Calculated properties

Al4InPAs4 [R3m, No. 160] was studied in SevenNet-l3i5 (machine-learned potential), where its volume per atom equals 24.1 Å³/atom.
Within rev-vdW-DF2, Ti2CoH2 [I4/mmm] is found to have a volume per atom of 9.4 Å³/atom.
Within BEEF-vdW, Al3C [R-3m, No. 166] is found to have a volume per atom of 13.5 Å³/atom.
Fe2SrBaO6 [Fm-3m, No. 225] was studied in HSE06 hybrid DFT, where its volume per atom equals 11.8 Å³/atom.
Within PET-OMAD-S (machine-learned potential), Al3PdAg3 [I4mm, No. 107] is found to have a volume per atom of 15.6 Å³/atom.
Rb2CsTcO4 [I-4] was studied in GGA-PBEsol, where its volume per atom equals 22.0 Å³/atom.
Mo3C2 [R-3c, No. 167] was studied in BLYP, where its volume per atom equals 12.3 Å³/atom.
CsGeSbI6 [P312, No. 149] (at 3 GPa) was studied in GGA-PBEsol, where its volume per atom equals 39.3 Å³/atom.
Within r2SCAN meta-GGA, Zr2As [I4/mmm] is found to have a volume per atom of 19.7 Å³/atom.
ZnCd2Te3 [P3m1, No. 156] was studied in AM05, where its volume per atom equals 32.5 Å³/atom.
Within r²SCAN+D3(BJ), MoOBr4 [P1, No. 1] is found to have a volume per atom of 26.2 Å³/atom.
Within DFT-LDA, O [Cmcm, No. 63] is found to have a volume per atom of 10.3 Å³/atom.
Within N12, Rh2MgSi [Fm-3m, No. 225] is found to have a volume per atom of 13.2 Å³/atom.
PtOsCaSi2 [I-4m2, No. 119] was studied in HSE06 hybrid DFT, where its volume per atom equals 16.8 Å³/atom.
Within MS2, TiAg2Se3 [Imm2, No. 44] is found to have a volume per atom of 25.5 Å³/atom.
Within GGA-PBEsol, MnN [P-62m, No. 189] is found to have a volume per atom of 8.8 Å³/atom.